Computed values

ωB97M-V//ωB97X-D3(BJ) gives the gas-phase dissociative electron attachment e⁻ + CH3CF=CH2 → CH3CFCH⁻ (as loosely held pieces) + H (parent molecule: 2-fluoropropene) (remark: not checked against measurements) a thermochemical threshold at 0 K of 2.91 eV.

CCSD(T)//ωB97X-D3(BJ) gives the reaction CHCl₂I(g) + e⁻ → CCl₂I⁺(g) + H⁻(g) + e⁻ (remark: not checked against measurements) a thermochemical threshold at 0 K of 11.01 eV.

ωB97M-V//ωB97X-D3(BJ) gives the gas-phase dissociative electron attachment e⁻ + AlMe2(OH2) → AlMe2⁻ + H2O (remark: not checked against measurements) a thermochemical threshold at 0 K of -0.43 eV.

ωB97M-V//ωB97X-D3(BJ) gives the gas-phase dissociative ionization e⁻ + AsMe2Ph → AsMePh + CH3⁺ + 2 e⁻ (remark: not checked against measurements) a thermochemical threshold at 0 K of 12.39 eV.